Calculated properties

RuWNiCuAl$_{4}$ (No. 42) / r2SCAN (remark: doubtful: the cell and its end members may not have kept one structure) / E$_{mix}$ (ref. Ru$_{2}$NiCuAl$_{4}$ and W$_{2}$NiCuAl$_{4}$, both Pmmm) 27.85 meV per atom